Simulation summary

r²SCAN+rVV10 predicts that Ba₂CaO₆ in #12 has a net magnetic moment μ of 0.00 μB per atom.
r²SCAN+rVV10 predicts that TiOF2 in C2 has a net magnetic moment μ of 0.00 μB per atom.
r2SCAN meta-GGA predicts that ThOsSi in Pnma has a net magnetic moment μ of 0.00 μB per atom.
r²SCAN+rVV10 gives thallic chloride in #190 a net magnetic moment μ of 0.00 μB per atom.